YNbCoAu intermetallic (space group Amm2), at 6 GPa
functional: LDA
remark: doubtful: the average over energy may be far from the value at the Fermi level itself, and can even change the other way
electronic DOS in a window of about ±0.2 eV centered on the Fermi energy: 0.533 states/eV per atom

TiPd6Ge3Si3 (space group P3m1)
functional: r2SCAN
remark: not the ground state
net magnetization: 0.10 Bohr magnetons per atom

Ni<sub>3</sub>Sn<sub>2</sub>Bi<sub>2</sub> intermetallic (space group Cm), -3% (010) biaxial strain, out-of-plane dimension fixed
functional: PBEsol
remark: doubtful
elastic strain energy: 26.36 meV per atom

Pt<sub>3</sub>NiAl<sub>4</sub> intermetallic (space group R3), ε<sub>biax</sub> = +2.4% in the (0001) plane
functional: PBEsol
average volume per atom: 14.3 Å^3/atom

WMo<sub>2</sub>S<sub>4</sub>Se<sub>2</sub> (space group Cm), -0.75% axial strain in the [010] direction
functional: PBE+D3(BJ)
lattice constant a: 12.44 angstrom
b lattice parameter: 3.174 angstrom
lattice constant c: 9.623 angstrom
crystal density: 6.775 g cm⁻³
average nearest-neighbor distance: 2.425 angstrom
shortest bond length from Mo to its first coordination sphere: 2.391 angstrom

potassium lithium manganese oxide (KLiMn<sub>3</sub>O<sub>6</sub>) (space group C2)
functional: PBEsol
heat of formation: -1.75 eV atom⁻¹

Ru5Pt3 (space group P-6m2), +2% biaxial strain in the (0001) plane
functional: r2SCAN
strain component in the direction normal to (0001): -1.643 %

bismuth scandium aluminum oxide (Bi<sub>2</sub>ScAlO<sub>6</sub>) (space group P4/mmm)
functional: PBEsol
lowest optical phonon frequency at Γ (imaginary shown as negative): -213.7 cm^-1

PZT 50/50 (space group P4mm), ε<sub>biax</sub> = +1.6% in the (001) plane
functional: PBEsol
lattice constant a: 4.058 angstrom
lattice constant c: 8.231 angstrom
crystal density: 7.957 g cm⁻³
average nearest-neighbor distance: 2.080 angstrom
shortest bond length from O to its first coordination sphere: 1.782 angstrom
maximum distance from O to its first-shell neighbors: 2.068 angstrom

CdAlGaS4 (space group P2), +2% uniaxial strain along [100]
functional: PBE
maximum distance from Cd to its first-shell neighbors: 2.578 angstrom
mean transverse strain ε<sub>trans</sub>: -0.625 %

GaBNP (space group P-6m2), ε<sub>biax</sub> = +1.2% in the (0001) plane
functional: PBE+D3(BJ)
lattice constant a: 3.237 angstrom
lattice constant c: 6.713 angstrom
crystal density: 3.421 g cm⁻³
average nearest-neighbor distance: 1.869 angstrom
shortest bond length from P to its first coordination sphere: 1.869 angstrom
maximum distance from P to its first-shell neighbors: 1.869 angstrom

HfTiSi4 (space group F222)
functional: optB88-vdW
theoretical bandgap energy: 0.00 eV

AlBAs<sub>2</sub> (space group P-6m2)
functional: PBEsol+D3
theoretical bandgap energy: 0.00 eV

In2GaSb3 (space group P3m1), +3% biaxial strain in the (0001) plane, other dimensions held
functional: MACE-MPA-0 (machine-learned potential)
elastic strain energy: 18.27 meV per atom
mean in-plane stress (negative in compression): 2.679 GPa

TiSiO4 (space group F-43m)
functional: r2SCAN
VRH Poisson's ratio: 0.392
polycrystalline P-wave velocity: 9.197 km s⁻¹
isotropic aggregate V<sub>S</sub>: 3.874 km s⁻¹
Debye temperature from elastic constants: 476.1 K

ordered Mg<sub>0.5</sub>Cd<sub>0.5</sub>F<sub>2</sub> (space group Cmmm), with the lattice vectors of MgZnF<sub>4</sub>
functional: SevenNet-l3i5 (machine-learned potential)
remark: without LO-TO splitting
maximum zone-center phonon frequency (no LO-TO splitting): 629 cm^-1

ordered Zr<sub>0.75</sub>Ti<sub>0.25</sub>Si (space group Pm), -1% axial strain in the [010] direction
functional: PBEsol
electronic DOS in a window of about ±0.2 eV centered on the Fermi energy: 0.288 states/eV per atom
elastic strain energy: 1.153 meV per atom
uniaxial tensile stress (negative in compression): -1.990 GPa

CdZnSn2O6 (space group R3)
functional: LDA
theoretical bandgap energy: 1.07 eV

lead hafnium tin oxide (Pb<sub>2</sub>HfSnO<sub>6</sub>) (space group P4/mmm)
functional: HSE06
theoretical bandgap energy: 3.62 eV

AgAlSSe (space group Cc), -1.5% biaxial strain in the (010) plane
functional: HSE06@PBE
theoretical minimum direct band gap: 2.577 eV

zirconium tantalum tungsten nitride (ZrTaWN<sub>3</sub>) (space group P3m1), at 5 GPa
functional: r2SCAN
volumetric change: -1.489 %

MgCoO2 (space group P3m1)
functional: CHGNet 0.3.0 (machine-learned potential)
remark: not the ground state
average volume per atom: 12.3 Å^3/atom

ordered Hf<sub>0.5</sub>Ti<sub>0.5</sub>N (space group P-6m2), ε<sub>biax</sub> = -2% in the (10-10) plane
functional: PBEsol
average volume per atom: 10.3 Å^3/atom

HfZr3O8 (space group C222), +2.25% biaxial strain in the (001) plane
functional: MACE-MPA-0 (machine-learned potential)
elastic strain energy: 7.971 meV per atom
mean in-plane stress (negative in compression): 3.791 GPa